Simulation summary

| Compound | Case | Theory | Remark | Atoms-in-molecules (AIM) charge on Rh [e] | Total magnetisation [Bohr magnetons] |
|---|---|---|---|---|---|
| Rh atom dissolved interstitially in amorphous Nb2O5 | total cell charge +3, mean over cells of the lowest-energy site | r2SCAN | a learned potential made the glass | 1.42 | 0.0 |